diamond cubic Si (Fd-3m), N on Si's site next to interstitial O, charge 0, spin 1/2, about C1 symmetry, nucleus: Si with 4 Si at 2.35 to 2.36 Å, 5.84 Å from the atom with the most spin
functional: DD-PBE0 on HSE06 geometries
remark: the isotropic part lacks core polarization
A_iso(²⁹Si): -19.4 MHz
anisotropic HF interaction constant b for ²⁹Si (defined by A∥ = a + 2b): -2.09 MHz